Calculated properties

| Crystal | Space group | Case | lab value | Method | Remark | Result |
|---|---|---|---|---|---|---|
| CdSnO3 | C2/m | -3.6% biaxial strain in the (001) plane, other dimensions held | - | DFT (PBEsol) | - | electron effective mass 0.15 electron masses |
| ScV | #166 | - | - | MACE-MPA-0 (machine-learned potential) | - | formation energy 0.42 eV per atom |
| Li3Fe3PdO8 | R-3m | +1.6% biaxial strain in the (0001) plane, other dimensions held | - | revTPSS | - | magnetic moment 1.00 μB per atom |
| Bi2S3 | R-3 | - | Bi2S3 (Pnma): smallest direct gap = 1.7 eV (electrodeposited film) | B3LYP | - | theoretical smallest direct gap 1.882 eV |
| scheelite SrWO4 | I41/a | at 4 GPa | SrWO4 (scheelite, I41/a) at ambient pressure: density = 6.354 g/cm³; SrWO4 (tetragonal, I41/a) at ambient pressure: a = 5.4 Å | DFT (PBE) | - | lattice constant a 5.401 Å; lattice constant c 11.84 Å; density 6.449 g/cm³; mean distance to the nearest neighbour 1.921 Å; shortest distance from W to its first shell of neighbours 1.794 Å; longest distance from W to its first shell of neighbours 1.794 Å |
| PbGeSi14 | #111 | [001] axis strained uniaxially by +0.8% | - | DFT (PBE) | - | energy relative to the unstrained cell 0.463 meV/atom; uniaxial stress, positive in tension 0.867 GPa |
| Sn3Se4S2 | - | 2D sheet, uniaxial strain of +1% in the sheet plane, transverse to the shortest primitive vector | - | r2SCAN meta-GGA | - | electron effective mass 0.35 electron masses |
| ordered Hf1.5Zr0.5N | #38 | - | - | PW91 | doubtful: it includes the strain energy of another functional's geometry | formation energy -1.28 eV per atom |
| VMoSe3S | #156 | - | - | optB86b-vdW | - | magnetic moment 0.14 μB per atom |
| Hf2TiC3 | #139 | - | - | rSCAN | - | volume 11.8 Å³ per atom |
| antifluorite Li2Te | #225 | - | - | PBE0 | - | theoretical band gap 4.09 eV |
| ordered KCl0.5Br0.5 | #166 | -3% biaxial strain parallel to (0001) | - | vdW-DF2 | - | theoretical band gap 4.22 eV |